Compound; Symmetry; Case; Method; Remark; Result
abstraction Nb(CH₃)₃Cl₂(g) + CH₃(g) → Nb(CH₂)(CH₃)₂Cl₂(g) + CH₄(g); -; -; ωB97X-D3(BJ); -; "bond length r(C–H) (reactant 1, reacting bond) 1.10 Å; Mayer bond index for the C-H bond that reacts in the first reactant 0.92; Hirshfeld atomic charge on niobium in reactant 1 0.79 e; Hirshfeld partial charge on C at the reaction center of the first reactant -0.28 e"
SiH₄ on Br/Mo(321) at an Br precoverage of 7.2 atoms/nm²; -; cell cross-section 1.11 nm^2; rev-vdW-DF2; "this method missed its lab check on clean surfaces; an adsorbed state may be short-lived; it may split as it lands"; Ead (negative = bound) -0.31 eV
bare monoclinic-phase ZrO₂ (1̄11) substrate; -; C atom (bonded to 3 H and S) of intact adsorbed MeSH, adsorption density 0.75 nm⁻²; HSE06 ΔSCF on r2SCAN+rVV10 geometries; "not checked against measurements; at best metastable, as a reacted form is lower"; core-level C 1s binding-energy shift (relative to C bonded to 3 H and S in gaseous MeSH) -0.67 eV
4H-carborundum; P6₃mc; silicon antisite on the carbon site complexed with a fluorine interstitial, charge-state-specific ground-state geometry; DD-r2SCAN; "its two charges lie on unlike sites or axes; not checked against measurements"; "(+/−) thermodynamic transition level above the valence band edge 1.68 eV; ∂(ε(+1/-1) − E_VBM)/∂P 5 meV/GPa; pressure coefficient of EC − ε(+1/-1) -2 meV/GPa"
diamond cubic Si; Fd-3m; Al on Si's site next to interstitial Si, net spin 1 μB at charge +2 and 0 μB at charge +1; r2SCAN; "it has rearranged away from the named sites; one charge would lose its carrier to a band; this method missed its lab check"; "(2+/+) thermodynamic transition level above the valence band edge -0.03 eV; (2+/+) thermodynamic transition level below the conduction band edge 0.80 eV"
amorphous Al₂O₃ bearing 7.2 OH groups per square nanometer; -; "N atom (in C12H33N4Zr; bonded to H, 2 C and Zr; donating an H bond to O) of reacted Zr(NEtMe)4 (turned into C12H33N4Zr (with H from the slab, on O)), adsorption density 0.45 nm⁻²"; PBEsol ΔSCF on r2SCAN+rVV10 geometries; "not checked against measurements; one small patch, and a learned potential made the glass; the surface is metastable, as it has a lower form; other products may be lower"; N 1s binding energy shift relative to N bonded to 2 C and Zr in gas-phase TEMAZ 1.82 eV
uncovered MgO(100) substrate; -; one impact of a neutral 25 eV Ar atom, incident along the normal, on a line that passes 0.62 Å from O at the top and 1.48 Å from Mg at the top, slab at 0 K; r2SCAN molecular dynamics; "not checked against measurements; one trajectory, not a mean"; "exit angle of the scattered Ar from the surface normal 5 °; scattering angle of reflected Ar relative to the incident direction 175 °"
BeCu; Pm3̄m; tensile loading in the [110] direction, uniaxial stress state; r2SCAN; -; "transverse strain ε_[001] under an applied tensile strain of 1% -0.7 %; transverse strain ε_[001] under an applied tensile strain of 2.5% -1.8 %; transverse strain ε_[001] under an applied tensile strain of 5% -3.1 %"
a-In-Ga-O (cation ratio In:Ga = 1:2); -; O atom (neighbours Ga at 1.82 Å (which has 4 O), Ga at 1.87 Å (4 O), In at 2.14 Å (5 O)), pristine structure from quench run 7; LAK ΔSCF on r2SCAN geometries; "not checked against measurements; a learned potential made the glass"; ΔEB(O 1s) with respect to the pristine-film O average -0.04 eV
excess Ir atom in non-crystalline SrTiO₃; -; net charge +3, Fermi energy at midgap, cell average over ground-state sites; HSE06 on r2SCAN geometries; "not checked against measurements; a learned potential made the glass"; solution energy referenced to the isolated Ir atom -4.24 eV
AlOs; Pm3̄m; freestanding (111) thin film (t = 3.03 nm), 35 atomic layers, symmetric Al termination; RPBE on rescaled r2SCAN geometries; not checked against measurements; "energy ΔE above the bulk crystal at T = 0 K with Al metal as the reservoir for atoms in excess of stoichiometry 0.107 eV atom⁻¹; surface energy per nominal area at 0 K (excess atoms referenced to Al metal) 1.88 J/m2"
gaseous SiCl3(acac); -; name: (acetylacetonato)trichlorosilane; binary-encounter-Bethe (BEB) theory on G0W0 levels//ωB97X-D3(BJ); not checked against measurements; "total ionisation cross section σ_ion for 100 eV electrons 27.4 Å²; total ionisation cross section σ_ion for 200 eV electrons 21.7 Å²; total ionisation cross section σ_ion for 500 eV electrons 12.7 Å²; total ionisation cross section σ_ion for 1000 eV electrons 7.68 Å²"
gas-phase reaction of NiCl₂ with CH₃C(O)OH giving Ni(CH₃C(O)O)Cl and HCl; -; -; PW6B95-D3(BJ)//ωB97X-D3(BJ); "the same calculation in ωB97M-V missed its lab check on activation energies; the saddle lies below the separated products"; activation enthalpy at 298 K relative to the separated reactants on the triplet surface -33.1 kJ mol⁻¹
the reaction HfH(NH2)F* → Hf(NH2)F* + H* on Hf/N-terminated HfN(100); -; -; r2SCAN+rVV10//rev-vdW-DF2; this method puts whole depositions too far uphill; ΔE of reaction with adsorbates at infinite separation 0.26 eV
the reaction Ir(CH2CHCHCH2)Cp(g) + 2/3 O2(g) → Ir(s) + CpH(g) + 5/6 CH2CHCHCH2(g) + 2/3 CO2(g); -; -; RPBE//rev-vdW-DF2; this method missed its lab check, putting depositions too far uphill; "electronic reaction energy ΔEr -3.30 eV; Gibbs free energy of reaction at 200 °C and 1 bar partial pressure of each gas -4.05 eV; Gibbs free energy of reaction at 300 °C and 1 bar partial pressure of each gas -4.20 eV; Gibbs free energy of reaction at 400 °C and 1 bar partial pressure of each gas -4.35 eV"
(Mg, Hf)-codoped wurtzite AlN (25% and 25% of cation sites, respectively) with consecutive basal planes filled in turn by the dopants; -; no external stress, supercell composition Al₂₄Mg₁₂Hf₁₂N₄₈; PBEsol; -; c-axis longitudinal acoustic velocity with piezoelectric stiffening 6.79 km/s
third transition state in the aqueous cleavage of the Si-H bond of Si(OSiH3)(SiH3)2-H (a cluster model of silicon's native oxide) by OH⁻ with N(CH3)4⁺; -; "3 further explicit waters, etchant at 1 mol/L, its parts already together, associative path; at this point: H transfer"; B3LYP-D4/C-PCM; -; "Si–H distance to the leaving group 3.444 Å; imaginary frequency magnitude 423 cm-1"
hydroxylated bixbyite In2O3(111), with 3.4 bridging OH per nm²; -; "O atom (in C2H6InO; bonded to C and In; accepting an H bond from O) of the adsorbed product of the step O-InMe2* + H2O2 → O-InMe(OMe)* + H2O (earlier: InMe3 binds at O-H and loses Me as CH4), coverage 0.56 per nm²"; PBEsol ΔSCF on r2SCAN+rVV10 geometries; "not checked against measurements; the product may have lower forms"; O 1s binding energy shift relative to the O atom bonded to H and O in gas-phase H₂O₂ -5.47 eV
titanium(IV) carbide; Fm3̄m; vacancy-mediated migration of antimony, on the C sublattice, in a pair with one C vacancy; r2SCAN; "not checked against measurements; activation energies built on it missed their lab check"; "3D migration barrier 3.03 eV; E_saddle,max (solute hops) − E_min (solute–vacancy pair) 1.94 eV"
bare TiN(100); -; band of the antisymmetric Ti-N stretch of N bonded to Hf and five Ti (one mode per cell) at the reacting site after the step HfCl4 → HfCl3* + Cl*, 1.2 nm² cell; r2SCAN+rVV10; "not checked against measurements; the product may have lower forms"; integrated IR absorption intensity per cell, polarised along the surface normal 0.0 km/mol
orthorhombic Pmc2₁ MgZnO₂ with Zr at 1.3×10²¹ cm⁻³ on 6.25% of Mg sites; -; ordered alloy, neutral dopants in a periodic supercell, undoped r2SCAN lattice parameters, without SOC; TASK on r2SCAN geometries; not checked against measurements; Fermi level relative to the conduction band minimum 1.457 eV
rutile TiO2; P42/mnm; Co on Ti's site, charge 0, spin 1/2, about C1 symmetry, nucleus: Co with 6 O at 1.85 to 1.91 Å, part of the defect and with the most spin; r2SCAN on HSE06 geometries; "not checked against measurements; a lower, rearranged state exists"; quadrupolar coupling constant CQ of ⁵⁹Co -110 MHz
pristine (110) face of RuO₂; -; ordered monolayer of the amine C6H7N (R-NH2 → RNH2*, R = phenyl), 2-molecule cell, 5.1 molecules/nm²; rev-vdW-DF2; "this kind of calculation missed its lab check; r2SCAN+rVV10's magnetism here may be an artefact; such tilts were far too large; without spin, though the layer may be magnetic"; average angle between the molecular tails and the surface normal 20.5 °
F/Al(111) at a coverage of 4.8 atoms/nm²; -; recoil ejection of AlF from the surface, recoil group: whole AlF, direction: outward normal, Al-F bonds to surface: 3, depth of group's Al below highest atom: 1.63 Å, cell: 0.83 nm², temperature: 0 K; RPBE on r2SCAN geometries; the same calculation in r2SCAN missed its lab check on differences between elements' cohesive energies; E_removal (neutral AlF to infinite separation, unrelaxed) 5.45 eV
CH₃ on Co/Si-terminated CoSi(100) with 1.3 iPr-amd nm⁻² preadsorbed; -; 1.56 nm² cell, iPr-amd: N,N'-diisopropylacetamidinate; r2SCAN+rVV10//rev-vdW-DF2; "the same calculation in rev-vdW-DF2 missed its lab check on clean surfaces; the slab's lower magnetic state isn't used"; Ead (negative = bound) -2.16 eV
amorphous Ir₄₅Ta₅₅ with one Ta atom replaced by Zr; -; average over sites; r2SCAN; a learned potential made the glass; "net Bader charge of Zr 1.29 e; volume of the Bader basin of Zr 12.8 Å³; atomic magnetic moment of Zr 0 μB; nearest-neighbor distance of Zr 2.66 Å"
2H-WS₂ (space group P63/mmc) with Ti replacing 4.17% of the W atoms (7.7×10²⁰ cm⁻³); -; undoped r2SCAN+rVV10 cell shape and volume, layered bulk with periodically placed neutral dopants; r2SCAN+rVV10; not checked against measurements; "mean linear eigenstrain of the cell -0.074 %; lattice strain parallel to c on releasing the cell constraint -0.988 %; in-plane lattice strain (⊥ c) on relaxing the cell 0.383 %; relative change in lattice parameter per unit dopant concentration -0.97 Å³; calculated bandgap shift caused solely by the dopants' lattice strain -0.056 eV"
amorphous InGaZnO₄ with a low mass density of 4.75 g cm⁻³; -; O atom (neighbours Ga at 1.85 Å (which has 4 O), Ga at 1.86 Å (4 O), Ga at 1.97 Å (4 O)), defect-free, melt-quenched sample 8, broadened by 1 eV, energy scale aligned to the experimental peak of ZnO; r2SCAN with a full core hole; "not checked against measurements; a learned potential made the glass"; "O K-edge XANES peak height (absolute cross section, peak 1 of 2) 1.46 Mb; oxygen K-edge photoabsorption cross section at peak 2 of 2 0.79 Mb"
AbC BcA-stacked SnSSe/ZrS₂ heterobilayer with SnSSe on top, ordered S-Sn-Se from the bottom; -; site letters run upward, cations lowercase and anions uppercase, layers constrained to equal in-plane lattice constants; HSE06 on r2SCAN+rVV10 geometries; not checked against measurements; calculated Eg 1.56 eV
F-43m AlP containing 3.8×10²⁰ cm⁻³ of Ge_Al defects (1.56% of Al sites); -; neutral dopants in a periodic supercell, undoped r2SCAN lattice parameters, without SOC; TASK on r2SCAN geometries; "the same calculation in HSE06 missed its lab check; dopant states pin the Fermi level, so the carrier count is an estimate"; "optical effective mass of the undoped host in the rigid-band approximation at the same electron concentration 0.337 m0; unscreened plasmon energy of the undoped host at matched electron density in the rigid-band approximation (RBA) 0.598 eV"
monoclinic hafnium(IV) oxide; -; sulfur substitutional on oxygen complexed with a copper interstitial, charge-state-specific ground-state geometry; HSE06; "the supercell may bias an open shell's anisotropy; not checked against measurements"; "ΔEf (q = +2, EF = E_VBM) at a hydrostatic volume change ΔV/V0 = -1.5% 216 meV; ΔEf (q = +2, EF = E_VBM) at a hydrostatic volume change ΔV/V0 = +1.5% -265 meV; E_form(ε_biax = -2%) − E_form(ε_biax = 0), (001) plane, q = +2, EF = EV 646 meV; E_form(ε_biax = +2%) − E_form(ε_biax = 0), (001) plane, q = +2, EF = EV -690 meV; formation energy change ΔE_form at the VBM for defect charge +2 (uniaxial stress ∥ [100], -1% strain) 38 meV; formation energy change ΔE_form at the VBM for defect charge +2 (uniaxial stress ∥ [100], +1% strain) -54 meV"
bare NiSi (010) substrate (Pnma axes, b < a, c); -; N atom (bonded to 2 C and Ta, and to Ni of the surface) of intact adsorbed Ta(NMe2)5, adsorption density 0.44 nm⁻²; PBEsol ΔSCF on r2SCAN+rVV10 geometries; "not checked against measurements; the thin slab distorts; the surface is metastable, as it has a lower form; at best metastable, as a reacted form is lower"; core-level N 1s binding-energy shift (relative to N bonded to 2 C and Ta in gaseous Ta(NMe2)5, a mean over 5 such atoms, after adding the adsorbate-free surface's work function) 0.36 eV